Calculated properties

KPO2NH (space group R-3, No. 148) by r2SCAN → ratio of bulk to shear moduli (K/G) 1.83, compressional wave velocity 4.98 km/s, vt 2.80 km/s, average sound velocity 3.12 km/s, Debye temperature θD 394 K, amorphous limit of the lattice thermal conductivity 1.1 W m-1 K-1
BaRhZnIn2 (space group P4/mmm, No. 123) by r2SCAN → B 63.0 GPa
SrMg2GeSi (space group I4mm) by r2SCAN (remark: metallic, and in good metals electrons carry most of the heat) → ratio of bulk to shear moduli (K/G) 1.31, compressional wave velocity 5.61 km/s, vt 3.45 km/s, average sound velocity 3.81 km/s, Debye temperature θD 399 K, amorphous limit of the lattice thermal conductivity 0.86 W m-1 K-1
Fe3NiRh12 (space group P4/mmm, No. 123) by r2SCAN → ΔHf -0.07 eV atom⁻¹
C12H15NO (space group P2_1, No. 4) by r2SCAN+rVV10 → N quadrupolar coupling magnitude 3.94 MHz, highest-frequency N NQR line 3.01 MHz
PbMgNiO4 (space group Imma) by r2SCAN+U → Pb 6s electron count per atom (filled states) 0.9, occupied Pb 6s band center relative to the valence band maximum -7.58 eV, Pb 6p electron count per atom (filled states) 0.9, occupied Pb 6p band center relative to the valence band maximum -4.22 eV, Ni 3d electron count per atom (filled states) 8.2, occupied Ni 3d band center relative to the valence band maximum -2.61 eV
Cu2Au2Zn7 (space group C2/m) by r2SCAN → average Bader volume per Cu atom 12.7 Å3, average Bader volume per Au atom 20.2 Å3, average Bader volume per Zn atom 13.3 Å3
phase III potassium nitrate by r2SCAN → ratio of bulk to shear moduli (K/G) 2.07, compressional wave velocity 3.66 km/s, vt 1.99 km/s, average sound velocity 2.22 km/s, Debye temperature θD 267 K, amorphous limit of the lattice thermal conductivity 0.70 W m-1 K-1
Ca2Co2B2P4O16(OH)2·4H2O (space group P-1, No. 2) by r2SCAN+U → Co 3d electron count per atom (filled states) 7.2, occupied Co 3d band center relative to the valence band maximum -2.09 eV, H 1s electron count per atom (filled states) 0.4, occupied H 1s band center relative to the valence band maximum -7.56 eV, B 2p electron count per atom (filled states) 1.1, occupied B 2p band center relative to the valence band maximum -7.28 eV
Ba2ZnSn (space group P2_1/m, No. 11) by r2SCAN → ρλ figure of merit along the worst transport axis 346 ×10⁻¹⁶ Ω m²
NaAc2MnO6 (space group P2_1/c, No. 14) by r2SCAN+U → Fermi-level DOS including spin-orbit effects 0.65 per eV per atom
MgPdCu (space group Cm, No. 8) by r2SCAN → volume-normalised absorption cross-section of a small spherical particle in water over 400–700 nm 25 μm²/μm³, volume-normalised absorption cross-section of a small spherical particle in water over 700–1350 nm 4.2 μm²/μm³
Ni3Ga (space group I4/mmm, No. 139) by r2SCAN → unscreened free-electron (Drude) plasma energy 5.15 eV, smallest eigenvalue of the unscreened plasma frequency tensor 4.57 eV, first (lowest) plasmon energy 17.19 eV, −Re(ε)/Im(ε) at a wavelength of 633 nm 0.61, fraction of incident sunlight absorbed by an opaque specimen 34 %, VLT (10 nm film) 25 %
CrCoAs (space group Pnma) by r2SCAN (remark: metallic, and in good metals electrons carry most of the heat) → ratio of bulk to shear moduli (K/G) 1.88, compressional wave velocity 5.35 km/s, vt 2.99 km/s, average sound velocity 3.32 km/s, Debye temperature θD 418 K, amorphous limit of the lattice thermal conductivity 1.1 W m-1 K-1
La2RuGa12 (space group P4/nbm) by r2SCAN → NN Ga–Ga separation 2.46 Å, shortest Ru–Ga bond length 2.53 Å, shortest La–Ga bond length 3.17 Å
Cu4Si (space group I4/m) by r2SCAN (remark: metallic, and in good metals electrons carry most of the heat) → electronic thermal conductivity from the Wiedemann–Franz law at room temperature 130 W m-1 K-1, ratio of bulk to shear moduli (K/G) 2.73, compressional wave velocity 5.52 km/s, vt 2.74 km/s, average sound velocity 3.07 km/s, Debye temperature θD 404 K, amorphous limit of the lattice thermal conductivity 1.2 W m-1 K-1